Computed values

Compound & Functional & Formation energy [eV/atom] & experiment \\
\hline
B20 AlPt & BLYP & -1.07 & formation enthalpy = -47.95 kcal/mol (298 K) \\
ThCr2Si2-type Pd$_{2}$BaAs$_{2}$ & r2SCANh & -0.86 & - \\
wurtzite-stannite CdCu$_{2}$SiS$_{4}$ & HSE & -0.66 & - \\
ThCr2Si2-type Pd$_{2}$LaAs$_{2}$ & revTPSS & -0.94 & - \\